Calculated properties

BiSbTe$_3$ (R3m), 2D form, number of layers: 2 by DFT-HSE06 (remark: doubtful) -> electron affinity χ 4.27 eV
lead(II) bromide (PbBr$_2$) (Cmce), 2D form, number of layers: 4 by rev-vdW-DF2 -> electron affinity χ 4.52 eV
3R-molybdenum disulphide, 2D form, number of layers: 3 by DFT (LDA) (remark: doubtful) -> electron affinity χ 4.45 eV; vs lab value: MoS2 (P63/mmc): electron affinity = 4 eV
(010)-oriented ordered Mg$_{0.5}$Zn$_{0.5}$O surface (C2/m), 7.5 Å thick layer by DFT-PBEsol -> electron affinity χ 3.95 eV